Q: What does r²SCAN give for Ta$_4$AuC$_2$S (P$\bar{6}$m2)?
A: The states at the Fermi level per eV per atom of its element (Ta 5d) is 0.42, the states at the Fermi level per eV per atom of its element (Au 5d) is 0.11, the states at the Fermi level per eV per atom of its element (C 2p) is 0.060 and the states at the Fermi level per eV per atom of its element (S 3p) is 0.093.

Q: What does r²SCAN give for Ag$_6$Zn$_3$Al$_2$ (R$\bar{3}$m)?
A: The states at the Fermi level per eV per atom of its element (Ag 4d) is 0.048, the states at the Fermi level per eV per atom of its element (Zn 3d) is 0.005 and the states at the Fermi level per eV per atom of its element (Al 3p) is 0.41.

Q: What does r²SCAN give for Sr2AgAu3Sn4 (P-4m2)?
A: The states at the Fermi level per eV per atom of its element (Sr 4d) is 0.31, the states at the Fermi level per eV per atom of its element (Ag 4d) is 0.073, the states at the Fermi level per eV per atom of its element (Au 5d) is 0.095, the states at the Fermi level per eV per atom of its element (Sn 5s) is 0.065 and the states at the Fermi level per eV per atom of its element (Sn 5p) is 0.48.

Q: What does r²SCAN give for AcFePH (P4/nmm)?
A: The states at the Fermi level per eV per atom of its element (Ac 6d) is 0.13, the states at the Fermi level per eV per atom of its element (Ac 5f) is 0.017, the states at the Fermi level per eV per atom of its element (Fe 3d) is 0.17, the states at the Fermi level per eV per atom of its element (P 3p) is 0.064 and the states at the Fermi level per eV per atom of its element (H 1s) is 0.002.

Task: estimate the r²SCAN result for LaAgCd (P$\bar{6}$m2).
Answer: states at the Fermi level per eV per atom of its element (La 5d) 0.99, states at the Fermi level per eV per atom of its element (La 4f) 0.12, states at the Fermi level per eV per atom of its element (Ag 4d) 0.039 and states at the Fermi level per eV per atom of its element (Cd 4d) 0.009

Task: estimate the r²SCAN result for CaPd$_2$Sb$_2$ (I4/mmm).
Answer: states at the Fermi level per eV per atom of its element (Ca 3d) 0.23, states at the Fermi level per eV per atom of its element (Pd 4d) 0.26, states at the Fermi level per eV per atom of its element (Sb 5s) 0.043 and states at the Fermi level per eV per atom of its element (Sb 5p) 0.37

Q: What does r²SCAN give for Y$_3$PtGa$_3$Sn$_2$ (P$\bar{6}$2m)?
A: The states at the Fermi level per eV per atom of its element (Y 4d) is 0.60, the states at the Fermi level per eV per atom of its element (Pt 5d) is 0.39, the states at the Fermi level per eV per atom of its element (Ga 4s) is 0.096, the states at the Fermi level per eV per atom of its element (Ga 4p) is 0.22, the states at the Fermi level per eV per atom of its element (Sn 5s) is 0.037 and the states at the Fermi level per eV per atom of its element (Sn 5p) is 0.18.

Task: estimate the r2SCAN+rVV10 result for Rb$_3$NpV$_2$Se$_6$ (C2/m).
Answer: states at the Fermi level per eV per atom of its element (Np 6d) 0.11, states at the Fermi level per eV per atom of its element (Np 5f) 0.57, states at the Fermi level per eV per atom of its element (V 3d) 2.76 and states at the Fermi level per eV per atom of its element (Se 4p) 0.11

Q: What does r²SCAN give for Sc$_2$Zn$_3$Ga$_3$ (Pmmm)?
A: The states at the Fermi level per eV per atom of its element (Sc 3d) is 0.80, the states at the Fermi level per eV per atom of its element (Zn 3d) is 0.013, the states at the Fermi level per eV per atom of its element (Ga 4s) is 0.019 and the states at the Fermi level per eV per atom of its element (Ga 4p) is 0.28.

Q: What does r2SCAN+rVV10 give for Ba$_2$SrTe$_2$ (P4/mbm)?
A: The states at the Fermi level per eV per atom of its element (Ba 5d) is 0.31, the states at the Fermi level per eV per atom of its element (Sr 4d) is 0.14, the states at the Fermi level per eV per atom of its element (Te 5s) is 0.003 and the states at the Fermi level per eV per atom of its element (Te 5p) is 0.014.

Q: What does r²SCAN give for La2RhIr3Si4 (P-4m2)?
A: The states at the Fermi level per eV per atom of its element (La 5d) is 0.60, the states at the Fermi level per eV per atom of its element (La 4f) is 0.092, the states at the Fermi level per eV per atom of its element (Rh 4d) is 0.28, the states at the Fermi level per eV per atom of its element (Ir 5d) is 0.26 and the states at the Fermi level per eV per atom of its element (Si 3p) is 0.19.

Task: estimate the r²SCAN result for YMgPdZn (F$\bar{4}$3m).
Answer: states at the Fermi level per eV per atom of its element (Y 4d) 1.15, states at the Fermi level per eV per atom of its element (Pd 4d) 0.19 and states at the Fermi level per eV per atom of its element (Zn 3d) 0.011

Q: What does r2SCAN+rVV10 give for SnAs2Te4 (Cmcm)?
A: The states at the Fermi level per eV per atom of its element (Sn 5s) is 0.014, the states at the Fermi level per eV per atom of its element (Sn 5p) is 0.015, the states at the Fermi level per eV per atom of its element (As 4s) is 0.002, the states at the Fermi level per eV per atom of its element (As 4p) is 0.018, the states at the Fermi level per eV per atom of its element (Te 5s) is 0.001 and the states at the Fermi level per eV per atom of its element (Te 5p) is 0.023.

Q: What does r²SCAN give for Y$_5$AgAl$_4$ (P4/mmm)?
A: The states at the Fermi level per eV per atom of its element (Y 4d) is 0.70, the states at the Fermi level per eV per atom of its element (Ag 4d) is 0.13 and the states at the Fermi level per eV per atom of its element (Al 3p) is 0.23.

Task: estimate the r²SCAN result for Ca$_4$ScIn$_5$ (P4/mmm).
Answer: states at the Fermi level per eV per atom of its element (Ca 3d) 0.30, states at the Fermi level per eV per atom of its element (Sc 3d) 0.93, states at the Fermi level per eV per atom of its element (In 5s) 0.044 and states at the Fermi level per eV per atom of its element (In 5p) 0.38

Q: What does r²SCAN give for La$_3$Pd$_3$Pt (Imm2)?
A: The states at the Fermi level per eV per atom of its element (La 5d) is 0.82, the states at the Fermi level per eV per atom of its element (La 4f) is 0.072, the states at the Fermi level per eV per atom of its element (Pd 4d) is 0.13 and the states at the Fermi level per eV per atom of its element (Pt 5d) is 0.18.